Relaxed structures from a DFT study of Ga on Al's site at the 1/2⟨110⟩ 60° dislocation in Al (Fm-3m)

They can include metastable forms and reference structures, such as a clean host or a free molecule. Learned potentials proposed many of the starting structures, and made any amorphous part.

The defect in the dipole's cell (Al629Ga), relaxed in PBEsol with the first 426 atoms held:
630
Lattice="43.3893 0 -0.7098 1.2841 27.7781 0.7352 0 0 8.5178" pbc="T T T"
Al 42.283 10.453 -0.291
Al 39.009 12.646 -0.262
Al 24.313 5.518 -0.17
Al 40.767 8.048 -0.192
Al 37.442 10.248 -0.186
Al 34.174 12.468 -0.155
Al 36.067 0.99 -0.058
Al 32.639 3.179 -0.118
Al 37.671 3.33 -0.068
Al 29.294 5.449 -0.14
Al 34.268 5.519 -0.109
Al 39.254 5.678 -0.104
Al 26.018 7.792 -0.125
Al 30.944 7.769 -0.119
Al 21.109 7.94 -0.125
Al 35.867 7.873 -0.133
Al 27.684 10.086 -0.096
Al 32.569 10.109 -0.125
Al 22.811 10.21 -0.08
Al 41.154 1.187 -0.003
Al 42.734 3.523 -0.03
Al 2.209 8.272 0.344
Al 3.698 10.674 0.251
Al 0.896 5.864 0.652
Al 2.873 1.386 0.794
Al 4.491 3.717 0.83
Al 39.265 24.295 0.781
Al 44.328 24.488 0.819
Al 40.845 26.63 0.753
Al 41.233 19.77 0.943
Al 42.745 22.14 0.854
Al 8.019 1.49 0.991
Al 42.991 15.171 1.014
Al 39.718 17.365 1.043
Al 13.153 1.408 1.09
Al 9.747 3.768 1.118
Al 6.125 5.994 1.135
Al 41.42 12.756 1.096
Al 38.171 14.949 1.142
Al 14.944 3.61 1.175
Al 21.814 5.596 1.242
Al 43.195 8.152 1.166
Al 39.868 10.345 1.187
Al 36.594 12.546 1.214
Al 35.153 3.246 1.332
Al 26.805 5.466 1.262
Al 31.78 5.468 1.298
Al 36.758 5.592 1.316
Al 16.768 5.804 1.251
Al 41.759 5.77 1.322
Al 11.492 6.012 1.274
Al 28.48 7.762 1.299
Al 33.406 7.808 1.298
Al 23.559 7.853 1.292
Al 18.676 8.045 1.302
Al 38.322 7.954 1.264
Al 13.914 8.303 1.338
Al 25.244 10.131 1.331
Al 30.127 10.079 1.312
Al 35.008 10.167 1.269
Al 38.609 1.086 1.392
Al 40.196 3.424 1.367
Al 9.278 8.399 1.398
Al 20.391 10.314 1.353
Al 15.6 10.571 1.396
Al 17.28 12.84 1.433
Al 10.841 10.766 1.463
Al 12.485 13.056 1.479
Al 14.131 15.335 1.505
Al 9.285 15.421 1.545
Al 15.8 17.611 1.541
Al 2.543 26.828 1.519
Al 4.59 8.361 1.597
Al 6.091 10.733 1.584
Al 7.673 13.087 1.55
Al 4.438 15.35 1.617
Al 1.169 17.57 1.647
Al 6.042 17.709 1.586
Al 10.927 17.733 1.557
Al 2.744 19.945 1.594
Al 12.593 20.028 1.586
Al 7.667 20.05 1.58
Al 4.342 22.299 1.57
Al 14.298 22.302 1.631
Al 9.317 22.37 1.6
Al 5.97 24.639 1.578
Al 7.621 26.969 1.622
Al 2.851 12.971 1.67
Al 16.026 24.549 1.694
Al 10.992 24.67 1.651
Al 12.698 26.944 1.728
Al 1.298 10.569 1.763
Al 1.9 3.621 2.147
Al 38.295 26.529 2.14
Al 0.314 1.288 2.159
Al 3.465 5.945 2.217
Al 41.802 24.394 2.223
Al 43.389 26.731 2.198
Al 5.437 1.463 2.298
Al 43.678 19.864 2.326
Al 40.24 22.048 2.268
Al 7.12 3.751 2.441
Al 43.83 12.869 2.449
Al 42.132 17.473 2.403
Al 38.805 19.665 2.425
Al 15.714 1.298 2.523
Al 10.59 1.477 2.476
Al 42.283 10.453 2.548
Al 40.58 15.061 2.495
Al 17.508 3.488 2.596
Al 12.357 3.721 2.583
Al 40.767 8.048 2.648
Al 39.009 12.646 2.577
Al 32.639 3.179 2.722
Al 29.294 5.449 2.7
Al 24.312 5.518 2.669
Al 34.268 5.519 2.73
Al 19.304 5.694 2.663
Al 39.254 5.678 2.736
Al 14.176 5.92 2.684
Al 8.78 6.023 2.666
Al 26.018 7.792 2.714
Al 30.943 7.769 2.72
Al 21.109 7.94 2.714
Al 35.867 7.873 2.706
Al 16.274 8.166 2.736
Al 27.684 10.086 2.743
Al 32.569 10.109 2.714
Al 37.442 10.248 2.653
Al 34.174 12.468 2.684
Al 36.067 0.99 2.781
Al 41.154 1.187 2.837
Al 37.671 3.33 2.771
Al 42.734 3.523 2.809
Al 11.592 8.408 2.785
Al 22.811 10.21 2.76
Al 17.988 10.436 2.791
Al 13.221 10.698 2.846
Al 19.672 12.708 2.832
Al 6.946 8.365 2.88
Al 8.466 10.761 2.934
Al 14.886 12.964 2.875
Al 10.078 13.096 2.929
Al 16.541 15.235 2.907
Al 11.711 15.399 2.942
Al 5.264 13.044 3.023
Al 6.861 15.402 2.995
Al 3.602 17.651 3.031
Al 8.484 17.739 2.988
Al 13.367 17.689 2.969
Al 5.204 20.01 3.003
Al 15.051 19.967 3.008
Al 10.131 20.057 3.002
Al 1.852 22.226 2.984
Al 6.83 22.35 3.002
Al 11.806 22.353 3.037
Al 3.457 24.572 2.968
Al 8.481 24.676 3.034
Al 5.082 26.911 2.983
Al 3.698 10.674 3.091
Al 2.017 15.271 3.087
Al 13.506 24.626 3.097
Al 10.161 26.978 3.105
Al 2.209 8.272 3.184
Al 15.237 26.868 3.173
Al 0.896 5.864 3.491
Al 2.873 1.386 3.633
Al 39.265 24.295 3.62
Al 40.845 26.63 3.592
Al 4.491 3.717 3.669
Al 42.745 22.14 3.694
Al 44.328 24.488 3.658
Al 8.019 1.49 3.83
Al 41.233 19.77 3.782
Al 13.153 1.408 3.929
Al 41.42 12.756 3.935
Al 42.991 15.171 3.853
Al 39.718 17.365 3.882
Al 14.944 3.61 4.014
Al 9.747 3.768 3.958
Al 6.125 5.994 3.974
Al 43.195 8.152 4.005
Al 39.868 10.345 4.027
Al 38.171 14.949 3.981
Al 26.805 5.466 4.102
Al 31.78 5.468 4.137
Al 21.814 5.596 4.082
Al 16.768 5.804 4.09
Al 11.492 6.012 4.114
Al 28.48 7.762 4.138
Al 33.406 7.808 4.137
Al 23.559 7.853 4.131
Al 18.676 8.045 4.142
Al 38.322 7.954 4.104
Al 35.008 10.167 4.108
Al 36.594 12.546 4.053
Al 38.609 1.086 4.231
Al 35.153 3.246 4.171
Al 40.196 3.424 4.206
Al 36.758 5.592 4.155
Al 41.759 5.77 4.161
Al 13.914 8.303 4.177
Al 9.278 8.399 4.238
Al 25.244 10.131 4.17
Al 30.127 10.079 4.152
Al 20.391 10.314 4.192
Al 15.6 10.571 4.235
Al 10.841 10.766 4.302
Al 17.28 12.84 4.272
Al 12.485 13.056 4.318
Al 14.131 15.335 4.344
Al 4.59 8.361 4.436
Al 6.091 10.733 4.423
Al 7.673 13.087 4.389
Al 9.285 15.421 4.384
Al 15.8 17.611 4.38
Al 6.042 17.709 4.425
Al 10.927 17.733 4.397
Al 2.744 19.945 4.433
Al 12.593 20.028 4.425
Al 7.667 20.05 4.419
Al 4.342 22.299 4.409
Al 9.317 22.37 4.44
Al 5.97 24.639 4.417
Al 2.543 26.828 4.358
Al 2.851 12.971 4.509
Al 4.438 15.35 4.456
Al 1.169 17.57 4.487
Al 14.298 22.302 4.47
Al 16.026 24.549 4.533
Al 10.992 24.67 4.49
Al 7.621 26.969 4.461
Al 1.298 10.569 4.602
Al 12.698 26.944 4.567
Al 0.314 1.288 4.998
Al 1.9 3.621 4.986
Al 38.295 26.529 4.98
Al 43.389 26.731 5.037
Al 5.437 1.463 5.137
Al 3.465 5.945 5.056
Al 40.24 22.048 5.107
Al 41.802 24.394 5.062
Al 42.132 17.473 5.243
Al 43.678 19.864 5.165
Al 10.59 1.477 5.316
Al 7.12 3.751 5.281
Al 43.83 12.869 5.289
Al 40.58 15.061 5.334
Al 38.805 19.665 5.265
Al 15.714 1.298 5.362
Al 17.508 3.488 5.436
Al 12.357 3.721 5.422
Al 42.283 10.453 5.387
Al 39.009 12.646 5.417
Al 29.294 5.449 5.539
Al 24.312 5.518 5.508
Al 19.304 5.694 5.502
Al 14.176 5.92 5.523
Al 8.78 6.023 5.506
Al 35.867 7.873 5.545
Al 40.767 8.048 5.487
Al 37.442 10.248 5.493
Al 34.174 12.468 5.523
Al 36.067 0.99 5.62
Al 32.639 3.179 5.561
Al 37.671 3.33 5.61
Al 42.734 3.523 5.648
Al 34.268 5.519 5.57
Al 39.254 5.678 5.575
Al 26.018 7.792 5.553
Al 30.944 7.769 5.56
Al 21.109 7.94 5.553
Al 16.274 8.166 5.576
Al 11.592 8.408 5.624
Al 27.684 10.086 5.582
Al 32.569 10.109 5.554
Al 22.811 10.21 5.599
Al 17.988 10.436 5.63
Al 41.154 1.187 5.676
Al 6.946 8.365 5.72
Al 13.221 10.698 5.685
Al 19.672 12.708 5.671
Al 14.886 12.964 5.714
Al 16.541 15.235 5.746
Al 8.466 10.761 5.773
Al 10.078 13.096 5.768
Al 6.861 15.402 5.835
Al 11.711 15.399 5.781
Al 8.484 17.739 5.827
Al 13.367 17.689 5.809
Al 5.204 20.01 5.842
Al 15.051 19.967 5.847
Al 10.131 20.057 5.841
Al 1.852 22.226 5.823
Al 6.83 22.35 5.841
Al 3.457 24.572 5.807
Al 5.082 26.911 5.823
Al 3.698 10.674 5.93
Al 5.264 13.044 5.863
Al 2.017 15.271 5.926
Al 3.602 17.651 5.871
Al 11.806 22.353 5.877
Al 13.506 24.626 5.936
Al 8.481 24.676 5.873
Al 10.161 26.978 5.945
Al 2.209 8.272 6.023
Al 15.237 26.868 6.012
Al 0.896 5.864 6.33
Al 40.845 26.63 6.432
Al 2.873 1.386 6.472
Al 4.491 3.717 6.508
Al 42.745 22.14 6.533
Al 39.265 24.295 6.459
Al 44.328 24.488 6.497
Al 41.233 19.77 6.622
Al 8.019 1.49 6.669
Al 42.991 15.171 6.692
Al 39.718 17.365 6.722
Al 13.153 1.408 6.769
Al 9.747 3.768 6.797
Al 6.125 5.994 6.814
Al 43.195 8.152 6.845
Al 41.42 12.756 6.775
Al 38.171 14.949 6.82
Al 14.944 3.61 6.853
Al 26.805 5.466 6.941
Al 21.814 5.596 6.921
Al 16.768 5.804 6.929
Al 38.322 7.954 6.943
Al 35.008 10.167 6.948
Al 39.868 10.345 6.866
Al 36.594 12.546 6.893
Al 35.153 3.246 7.01
Al 40.196 3.424 7.046
Al 31.78 5.468 6.976
Al 36.758 5.592 6.995
Al 41.759 5.77 7
Al 11.493 6.012 6.953
Al 28.48 7.762 6.977
Al 33.406 7.808 6.976
Al 23.559 7.853 6.971
Al 18.676 8.045 6.981
Al 13.914 8.303 7.016
Al 25.244 10.131 7.01
Al 30.127 10.079 6.991
Al 20.391 10.314 7.032
Al 38.609 1.086 7.071
Al 9.278 8.399 7.077
Al 15.6 10.571 7.074
Al 10.841 10.766 7.142
Al 17.28 12.84 7.112
Al 7.673 13.087 7.228
Al 12.485 13.056 7.157
Al 14.131 15.335 7.183
Al 9.285 15.421 7.223
Al 15.8 17.611 7.219
Al 10.927 17.733 7.236
Al 4.342 22.299 7.248
Al 2.543 26.828 7.197
Al 4.59 8.361 7.275
Al 6.091 10.733 7.262
Al 2.851 12.971 7.348
Al 4.438 15.35 7.295
Al 1.169 17.57 7.326
Al 6.042 17.709 7.265
Al 2.744 19.945 7.273
Al 12.593 20.028 7.264
Al 7.667 20.05 7.258
Al 14.298 22.302 7.31
Al 9.317 22.37 7.279
Al 5.97 24.639 7.256
Al 10.992 24.67 7.33
Al 7.621 26.969 7.301
Al 1.298 10.569 7.442
Al 16.026 24.549 7.372
Al 12.698 26.944 7.406
Al 0.314 1.288 7.838
Al 1.9 3.621 7.826
Al 38.295 26.529 7.819
Al 3.465 5.945 7.895
Al 40.24 22.048 7.947
Al 41.802 24.394 7.901
Al 43.389 26.731 7.876
Al 5.437 1.463 7.977
Al 43.678 19.864 8.005
Al 7.12 3.751 8.12
Al 43.83 12.869 8.128
Al 42.132 17.473 8.082
Al 38.805 19.665 8.104
Al 15.714 1.298 8.202
Al 10.59 1.477 8.155
Al 40.58 15.061 8.174
Al 17.508 3.488 8.275
Al 12.357 3.721 8.262
Al 19.304 5.694 8.341
Al 8.78 6.023 8.345
Al 14.176 5.92 8.362
Al 16.274 8.166 8.415
Al 11.592 8.408 8.464
Al 17.988 10.436 8.47
Al 13.221 10.698 8.524
Al 19.672 12.708 8.511
Al 6.946 8.365 8.559
Al 8.466 10.761 8.613
Al 14.886 12.964 8.553
Al 10.078 13.096 8.607
Al 16.541 15.235 8.586
Al 11.711 15.399 8.621
Al 13.367 17.689 8.648
Al 3.457 24.572 8.647
Al 5.264 13.044 8.702
Al 6.861 15.402 8.674
Al 3.602 17.651 8.71
Al 8.484 17.739 8.667
Al 5.204 20.01 8.681
Al 15.051 19.967 8.687
Al 10.131 20.057 8.68
Al 1.852 22.226 8.663
Al 6.83 22.35 8.681
Al 11.806 22.353 8.716
Al 8.481 24.676 8.713
Al 5.082 26.911 8.662
Al 2.017 15.271 8.766
Al 13.506 24.626 8.776
Al 10.161 26.978 8.784
Al 15.237 26.868 8.852
Al 25.913 0.873 -0.265
Al 20.825 1.059 -0.304
Al 30.989 0.85 -0.161
Al 27.618 3.149 -0.189
Al 22.584 3.272 -0.232
Al 29.326 12.398 -0.084
Al 30.939 14.732 -0.088
Al 24.48 12.485 -0.044
Al 26.127 14.762 -0.018
Al 29.347 19.41 0.058
Ga 27.108 21.832 0.194
Al 32.506 21.824 0.331
Al 28.875 24.041 0.348
Al 23.664 24.21 0.288
Al 25.457 26.413 0.373
Al 30.592 26.328 0.473
Al 34.127 24.105 0.631
Al 35.739 26.433 0.667
Al 37.714 21.954 0.809
Al 23.373 0.953 1.129
Al 18.272 1.177 1.109
Al 36.404 19.545 1.118
Al 28.449 0.84 1.197
Al 25.105 3.193 1.204
Al 20.053 3.373 1.179
Al 34.915 17.143 1.21
Al 33.529 0.908 1.317
Al 30.129 3.143 1.266
Al 31.751 12.417 1.306
Al 33.348 14.774 1.278
Al 26.901 12.42 1.358
Al 22.07 12.585 1.393
Al 28.534 14.723 1.372
Al 23.726 14.857 1.426
Al 30.146 17.056 1.367
Al 31.673 19.448 1.418
Al 18.94 15.112 1.468
Al 25.392 17.121 1.455
Al 20.623 17.384 1.509
Al 27.021 19.433 1.501
Al 22.333 19.653 1.565
Al 17.5 19.881 1.587
Al 29.87 21.793 1.635
Al 24.409 21.898 1.621
Al 19.302 22.127 1.639
Al 26.24 24.109 1.734
Al 21.099 24.334 1.704
Al 28.021 26.338 1.826
Al 22.894 26.524 1.779
Al 17.783 26.763 1.766
Al 31.505 24.073 1.865
Al 33.176 26.359 2.003
Al 35.147 21.874 2.081
Al 36.711 24.197 2.153
Al 20.826 1.06 2.535
Al 37.314 17.248 2.538
Al 25.914 0.873 2.575
Al 22.584 3.272 2.607
Al 35.761 14.847 2.631
Al 30.989 0.85 2.679
Al 27.618 3.149 2.65
Al 32.521 17.084 2.717
Al 34.024 19.456 2.705
Al 29.326 12.398 2.756
Al 24.481 12.486 2.796
Al 30.939 14.732 2.751
Al 26.128 14.766 2.821
Al 27.77 17.061 2.834
Al 21.332 14.981 2.867
Al 23.012 17.251 2.904
Al 18.22 17.507 2.947
Al 29.331 19.427 2.895
Al 24.701 19.519 2.958
Al 19.933 19.775 2.998
Al 27.117 21.817 3.036
Al 21.836 22.017 3.051
Al 16.795 22.225 3.058
Al 23.66 24.212 3.129
Al 18.555 24.449 3.121
Al 32.49 21.824 3.17
Al 28.864 24.047 3.182
Al 25.456 26.414 3.215
Al 20.335 26.645 3.192
Al 30.591 26.327 3.312
Al 34.121 24.102 3.471
Al 35.737 26.432 3.506
Al 37.715 21.954 3.648
Al 18.272 1.178 3.949
Al 28.448 0.839 4.036
Al 23.373 0.953 3.969
Al 25.105 3.193 4.044
Al 20.053 3.373 4.019
Al 34.915 17.143 4.049
Al 36.405 19.545 3.956
Al 30.129 3.143 4.106
Al 31.751 12.417 4.145
Al 33.349 14.774 4.117
Al 33.528 0.907 4.156
Al 26.901 12.42 4.197
Al 22.07 12.585 4.233
Al 28.534 14.726 4.21
Al 30.144 17.061 4.205
Al 23.726 14.857 4.265
Al 18.94 15.113 4.308
Al 25.391 17.124 4.293
Al 20.623 17.384 4.348
Al 27.022 19.414 4.349
Al 31.664 19.452 4.257
Al 22.338 19.655 4.403
Al 17.5 19.88 4.426
Al 29.828 21.797 4.477
Al 24.43 21.902 4.456
Al 19.301 22.127 4.477
Al 21.098 24.335 4.544
Al 26.249 24.102 4.567
Al 22.893 26.525 4.619
Al 17.784 26.763 4.606
Al 31.49 24.066 4.703
Al 28.021 26.336 4.668
Al 33.173 26.355 4.843
Al 35.15 21.873 4.92
Al 36.712 24.197 4.992
Al 25.913 0.872 5.415
Al 20.825 1.059 5.375
Al 22.584 3.272 5.446
Al 37.314 17.248 5.377
Al 30.988 0.849 5.518
Al 27.618 3.148 5.489
Al 35.761 14.846 5.47
Al 34.023 19.456 5.541
Al 29.326 12.398 5.594
Al 24.481 12.485 5.634
Al 30.939 14.733 5.589
Al 32.521 17.084 5.554
Al 26.128 14.765 5.66
Al 21.332 14.981 5.706
Al 27.77 17.058 5.677
Al 23.011 17.251 5.742
Al 29.331 19.426 5.743
Al 18.22 17.506 5.786
Al 24.701 19.52 5.802
Al 19.933 19.775 5.836
Al 27.111 21.806 5.863
Al 21.835 22.018 5.888
Al 16.795 22.224 5.897
Al 32.494 21.825 6.006
Al 28.865 24.041 6.03
Al 23.662 24.212 5.966
Al 18.555 24.449 5.961
Al 20.335 26.645 6.032
Al 25.457 26.413 6.053
Al 30.589 26.325 6.152
Al 34.124 24.102 6.309
Al 35.738 26.432 6.345
Al 37.715 21.954 6.487
Al 23.372 0.953 6.808
Al 18.272 1.177 6.788
Al 36.404 19.545 6.795
Al 28.448 0.839 6.875
Al 30.129 3.142 6.945
Al 25.105 3.193 6.883
Al 20.053 3.373 6.858
Al 34.915 17.142 6.888
Al 33.529 0.908 6.995
Al 26.901 12.42 7.037
Al 31.751 12.417 6.984
Al 28.534 14.724 7.05
Al 33.348 14.774 6.956
Al 30.146 17.057 7.044
Al 22.07 12.585 7.071
Al 23.725 14.857 7.104
Al 18.939 15.112 7.147
Al 25.39 17.12 7.132
Al 31.674 19.446 7.092
Al 20.623 17.383 7.187
Al 27.02 19.416 7.198
Al 22.332 19.653 7.24
Al 17.5 19.881 7.265
Al 29.874 21.792 7.318
Al 24.401 21.894 7.296
Al 19.303 22.127 7.316
Al 26.244 24.095 7.402
Al 21.1 24.334 7.383
Al 17.783 26.763 7.445
Al 31.506 24.073 7.544
Al 28.02 26.334 7.508
Al 22.895 26.523 7.458
Al 33.176 26.359 7.682
Al 35.15 21.873 7.759
Al 36.711 24.197 7.831
Al 37.314 17.248 8.216
Al 35.761 14.847 8.31
Al 32.523 17.082 8.395
Al 34.025 19.455 8.381
Al 21.332 14.98 8.546
Al 27.77 17.054 8.516
Al 23.01 17.247 8.582
Al 18.219 17.506 8.626
Al 24.687 19.504 8.637
Al 19.932 19.775 8.676
Al 21.83 22.017 8.729
Al 16.795 22.225 8.737
Al 18.556 24.449 8.8
Al 20.336 26.645 8.871
